Calculated properties

amorphous SiO2 surface with an OH density of 4.1 nm⁻², reaction O-H* + HfI4 → O-HfI3* + HI at a full inhibitor layer of (dimethylamino)trimethylsilane (bound by SiMe3(NMe2) + H* → SiC3H9* + C2H7N; 2.8 per nm²), surface cell area 1.45 nm², p = 10 Pa
functional: transition-state theory on HSE06-D3(BJ)//r²SCAN+rVV10
remark: not checked against measurements; an unconfirmed saddle; one patch of a glass that a learned potential made; the slab has a lower form; with estimated vibrations
Arrhenius activation energy of the reaction from the adsorbed state at 250 °C: 1.73 eV
log10(k/s⁻¹) from the adsorbed state at 250 °C: -3.7
log10 k_r (reverse reaction, k_r in s⁻¹) at 250 °C: 9.4
log10 of the reaction probability at 250 °C: -16.1

bare W(110) slab, reaction HfCl4 → HfCl3* + Cl* at a full inhibitor layer of ethanethiol (bound by EtSH → C2H5S* + ½ H2; 6.1 per nm²), less one molecule per cell,, surface cell area 1.48 nm², p = 10 Pa
functional: transition-state theory on rev-vdW-DF2//r²SCAN+rVV10
remark: not checked against measurements; from a constrained structure, not a true saddle; the top may be a constrained point on the way into the layer; with estimated vibrations
Arrhenius activation energy of the reaction from the adsorbed state at 250 °C: 0.34 eV
log10(k/s⁻¹) from the adsorbed state at 250 °C: 8.9
log10 k_r (reverse reaction, k_r in s⁻¹) at 250 °C: 1.9
log10 of the site-normalized forward reaction rate in s⁻¹ at 250 °C, treating the reaction as irreversible: -1.3

amorphous Si3N4 with 4.3 NH2 and 4.3 NH per 100 Å² of surface, reaction N-H* + EtI → N-C2H5* + HI (EtI = iodoethane), surface cell area 1.16 nm², p = 10 Pa
functional: transition-state theory on r²SCAN+rVV10
remark: this method missed its lab check on sticking probabilities; its edge-sharing tetrahedra may be unusually reactive; one patch of a glass that a learned potential made; the slab has a lower form
Arrhenius activation energy of the reaction from the adsorbed state at 250 °C: 1.23 eV
log₁₀ of the Arrhenius prefactor for the surface reaction starting from the adsorbed state, in s⁻¹, at 250 °C: 12.7
log10(k/s⁻¹) from the adsorbed state at 250 °C: 0.9
log10 of the reaction probability at 250 °C: -10.8

bare Ru(0001), reaction HfCp(NMe2)3 → C11H22HfN3* + H* (by C-H scission; HfCp(NMe2)3 = (cyclopentadienyl)tris(dimethylamido)hafnium) at a full inhibitor layer of butanethiol (bound by BuSH → C4H9S* + ½ H2; 5.7 per nm²), less one molecule per cell,, 1.57 nm² cell, gas at 10 Pa
functional: transition-state theory on optB88-vdW//r²SCAN+rVV10
remark: not checked against measurements; a higher saddle may lie on the way; an unconfirmed saddle; with estimated vibrations
Arrhenius activation energy of the reaction from the adsorbed state at 250 °C: 2.28 eV
log10(k/s⁻¹) from the adsorbed state at 250 °C: -13.7
log10 of the reaction probability at 250 °C: -24.9

amorphous HfO2 with 6.7 OH per nm², reaction O-H* + ZrCl4 → O-ZrCl3* + HCl, 1.19 nm² cell, gas at 10 Pa
functional: transition-state theory on r²SCAN+rVV10
remark: this method missed its lab check on sticking probabilities; includes a surface proton's move; one patch of a glass that a learned potential made; with estimated vibrations
Arrhenius activation energy of the reaction from the adsorbed state at 250 °C: 0.95 eV
log₁₀ of the Arrhenius prefactor for the surface reaction starting from the adsorbed state, in s⁻¹, at 250 °C: 12.9
log10(k/s⁻¹) from the adsorbed state at 250 °C: 3.7
log10 k_r (reverse reaction, k_r in s⁻¹) at 250 °C: 11.3

amorphous Al2O3 surface with an OH density of 7.2 nm⁻², reaction O-H* + Mo(NtBu)2(NMe2)2 → O-Mo(NtBu)2(NMe2)* + HNMe2 (Mo(NtBu)2(NMe2)2 = bis(tert-butylimido)bis(dimethylamido)molybdenum) at a full inhibitor layer of acetylacetone (enol) (bound by Hacac + OH* → C5H7O2* + H2O; 3.6 per nm²), less one molecule per cell,, surface cell area 1.11 nm², p = 10 Pa
functional: transition-state theory on ωB97M-V//r²SCAN+rVV10
remark: not checked against measurements; a lower path may exist; crowded by its periodic images; one patch of a glass that a learned potential made; the slab has a lower form; with estimated vibrations
Arrhenius activation energy of the reaction from the adsorbed state at 250 °C: 1.98 eV
log10(k/s⁻¹) from the adsorbed state at 250 °C: -10.7